Q: What does AM05 give for Ga6N5P (space group P3m1, no. 156)?
A: The average DOS within approximately ±0.4 eV of the Fermi level is 0.046 states/eV per atom.

Q: What does WC give for ordered VAs0.5P0.5 (space group Amm2, no. 38)?
A: The average DOS within approximately ±0.4 eV of the Fermi level is 0.688 states/eV per atom.